Compound & Space group & System & Method & Remark & Result \\
\hline
Sn interstitial in a-Zr$_{2}$Al$_{2}$O$_{7}$ & - & mean over cells' lowest sites & r²SCAN & not checked against measurements; a learned potential made the glass & (4+/2+) CTL above the VBM 1.94 eV \\
ordered Mg$_{0.25}$Zn$_{0.75}$Se & P$\bar{4}$3m, No. 215 & B interstitial defect, an ordered alloy & G0W0 from r2SCAN + r2SCAN relaxation energies & a lower state may be missing; an unsure finite-size correction; the host's gap may be too narrow; not converged with the cell's size; not checked against measurements & (3+/+) CTL above the VBM 1.19 eV \\
MgAl2O4 spinel & Fd-3m & interstitial Ru & r2SCAN with HSE06 band edges & a lower state may be missing; less sure for a partly filled d or f shell; the host's gap may be too narrow & (0/−) CTL above the VBM 5.52 eV; (0/−) CTL below the CBM 1.67 eV; (−/2−) CTL above the VBM 6.63 eV; (−/2−) CTL below the CBM 0.56 eV \\
alpha-aluminum oxide & - & Mg-H pair (Mg$_\text{Al}$–H$_\text{i}$), net spin 1 μB at charge +1 and 0 μB at charge 0, in a metastable form at charge +1 & HISS & one charge is never the lowest (negative U); this method missed its lab check & (+/0) CTL above the VBM 0.76 eV; (+/0) CTL below the CBM 8.69 eV \\
α-calcium fluoride & - & Se incorporated on the F sublattice & r2SCAN with HSE06 band edges & the host's gap may be too narrow; this method missed its lab check & (+/0) CTL above the VBM 4.05 eV; (+/0) CTL below the CBM 5.40 eV; (0/−) CTL above the VBM 5.11 eV; (0/−) CTL below the CBM 4.34 eV \\
Sn_In in free-standing monolayer InSe & - & - & HSE & a charge is only barely stable; such values missed their lab check & (0/−) CTL above the VBM 2.14 eV; (0/−) CTL below the CBM 0.13 eV; charge-state transition energy E(0/-1) on the absolute vacuum scale -4.30 eV \\
cubic gallium antimonide & - & Be-vacancy pair (Be$_\text{Ga}$–V$_\text{Sb}$), in its lowest form at each charge & DD-r2SCAN & one charge would lose its carrier to a band; not checked against measurements & (2+/0) CTL above the VBM -0.02 eV; ∂(ε(+2/0) − E$_{VBM}$)/∂P -129 meV/GPa; pressure dependence of the (+2/0) level depth below E$_{C}$, d(E$_{C}$ − E$_{T}$)/dP 274 meV/GPa \\
InGaZnO$_{4}$ (IGZO) & P2/m, No. 10 & F-F pair (F$_\text{O}$–F$_\text{i}$), with its cations ordered, on the O site with 2 Ga + 2 Zn neighbours at a mean 1.99 Å, net spin 1 μB at charge +1 and 0 μB at charge 0 & DD-r2SCAN & - & (+/0) CTL above the VBM 1.07 eV; (+/0) CTL below the CBM 3.01 eV \\